First-principles data

compound; symmetry; system; method; remark; result
YIr4Ge6; I-42m; -; PBEsol; -; "electronic DOS in a window of about ±0.4 eV centered on the Fermi energy 0.313 states/eV per atom; GH 71.99 GPa; Young's modulus (Voigt–Reuss–Hill average) 189.1 GPa; elastic stiffness constant C11 290.3 GPa; elastic stiffness constant C12 98.64 GPa; elastic stiffness constant C13 109.3 GPa"
MoRh2; Cmcm, No. 63; neutral Rh vacancy (next to 4 Mo and 8 Rh), supercell size: 36 atoms; r2SCAN; -; electronic DOS in a window of about ±0.4 eV centered on the Fermi energy 0.781 states/eV per atom
La5In2As; I4/mcm, No. 140; neutral La vacancy (14-fold site), supercell size: 32 atoms; r2SCAN+SOC; -; electronic DOS in a window of about ±0.4 eV centered on the Fermi energy 0.823 states/eV per atom
La2Pd5Zn2; P4/mmm, No. 123; -; PBEsol; -; electronic DOS in a window of about ±0.4 eV centered on the Fermi energy 0.432 states/eV per atom
Ba8Rh3Ag; R-3m, No. 166; neutral Rh vacancy, supercell size: 24 atoms; PBEsol; -; electronic DOS in a window of about ±0.4 eV centered on the Fermi energy 0.670 states/eV per atom
CrIr3; Pmmn, No. 59; -; mBEEF; -; electronic DOS in a window of about ±0.4 eV centered on the Fermi energy 0.860 states/eV per atom
V4NiGaC2; P-6m2; Sn substituting for Ga, 1 in 4; r2SCAN+rVV10; -; electronic DOS in a window of about ±0.4 eV centered on the Fermi energy 0.611 states/eV per atom
Y3Zn4Al7; C2/m, No. 12; -; BEEF-vdW; -; electronic DOS in a window of about ±0.4 eV centered on the Fermi energy 0.369 states/eV per atom
NiAs-type AlAs; P63/mmc, No. 194; S-on-As substitution, 16.7% S substitution; HSE12; -; electronic DOS in a window of about ±0.4 eV centered on the Fermi energy 0.132 states/eV per atom
V2MoMn; Fm-3m; Ti substituting for V, 12.5% Ti; r2SCAN-L; -; electronic DOS in a window of about ±0.4 eV centered on the Fermi energy 0.786 states/eV per atom
MgZr6Bi2; P31m, No. 157; neutral Mg self-interstitial, supercell size: 27 atoms; HSEsol; -; electronic DOS in a window of about ±0.4 eV centered on the Fermi energy 0.543 states/eV per atom
La2CuSi2; C2/m, No. 12; -; r2SCAN+SOC; -; electronic DOS in a window of about ±0.4 eV centered on the Fermi energy 0.577 states/eV per atom
TiNb3C2N2; I4/mmm, No. 139; neutral Nb vacancy (next to 4 C and 2 N), supercell size: 32 atoms; OFR2; -; electronic DOS in a window of about ±0.4 eV centered on the Fermi energy 0.344 states/eV per atom
Ti2WCuAl8; Amm2; -; HSE06; -; electronic DOS in a window of about ±0.4 eV centered on the Fermi energy 0.320 states/eV per atom
VRu2Si; P4/mmm, No. 123; Cr-on-vanadium substitution, 1 in every 8 substituted; PBEsol; doubtful; electronic DOS in a window of about ±0.4 eV centered on the Fermi energy 0.915 states/eV per atom
YPtSi; Pnma, No. 62; Lu-on-Y substitution, 1 in every 8 substituted; MVS; -; electronic DOS in a window of about ±0.4 eV centered on the Fermi energy 0.365 states/eV per atom
MgAg2AsS4; I-4, No. 82; -; HSE12s; -; electronic DOS in a window of about ±0.4 eV centered on the Fermi energy 0.298 states/eV per atom
Sr4ScTi3O12; Im-3m, No. 229; neutral Sc-on-Ti antisite, supercell size: 40 atoms; optPBE-vdW; -; electronic DOS in a window of about ±0.4 eV centered on the Fermi energy 0.467 states/eV per atom
Co7Pd; P-6m2, No. 187; neutral Co vacancy (site 3 of 3), supercell size: 24 atoms; r2SCAN; -; "electronic DOS in a window of about ±0.4 eV centered on the Fermi energy 0.795 states/eV per atom; spin polarisation near the Fermi level -68.15 %; total spin moment per cell 38.14 Bohr magnetons; maximum local spin moment 2.021 Bohr magnetons"
La3IrPd2Sn3; P-62m; neutral Pd-on-La antisite, 27-atom cell; HSE06; -; electronic DOS in a window of about ±0.4 eV centered on the Fermi energy 0.419 states/eV per atom
rock salt HfC; -; Au-on-Hf substitution, 1 in every 16 substituted; HSE12s; -; electronic DOS in a window of about ±0.4 eV centered on the Fermi energy 0.132 states/eV per atom
TiNiAl6; C2, No. 5; -; r2SCAN+rVV10; -; electronic DOS in a window of about ±0.4 eV centered on the Fermi energy 0.385 states/eV per atom
BaPtZn; P63/mmc, No. 194; -; optB88-vdW; -; electronic DOS in a window of about ±0.4 eV centered on the Fermi energy 0.436 states/eV per atom
HfZr2B6; P6/mmm, No. 191; Ta-on-Zr substitution, 1 in every 12 substituted; HSE06; -; electronic DOS in a window of about ±0.4 eV centered on the Fermi energy 0.101 states/eV per atom